Simulation summary

[MACE-MPA-0+D3(BJ) (machine-learned potential)] MgLu2O4 (I4/mmm), at 3 GPa (remark: without LO-TO splitting): top optical phonon = 951 cm-1
[DFT (PBE)] MnFe3PdNi3 (P4mm, #99), under uniaxial strain of +1% in the [110] direction: volume = 12.3 Å³/atom
[PBE+D3(BJ)] ZrPtS2Se2 (P2/m, #10): volume = 21.3 Å³/atom
[PET-MAD-S 1.6 (machine-learned potential)] TaMoC2 (C2/m, #12) (remark: without LO-TO splitting): top optical phonon = 682 cm-1